DFT results

crystal & case & functional & remark & log10 of the net rate per site in s⁻¹, ignoring competing reactions (150 °C) & log10 of the net rate per site in s⁻¹, ignoring competing reactions (250 °C) & log10 of the net rate per site in s⁻¹, ignoring competing reactions (350 °C) \\
\hline
clean W(110) & reaction HfCp(NMe2)3 → C11H22HfN3* + H* (by C-H scission; HfCp(NMe2)3 = (cyclopentadienyl)tris(dimethylamido)hafnium) at a full inhibitor layer of HCOOH (bound by HCOOH → CHO2* + ½ H2; 7.4 per nm²), less one molecule per cell,, supercell area 1.48 nm², p$_{gas}$ = 10 Pa & transition-state theory on r2SCAN+rVV10 & not checked against measurements; a product has no bond to the surface, and might desorb; assumes that the H is carried off; with estimated vibrations & -5.7 & -6.0 & -6.1 \\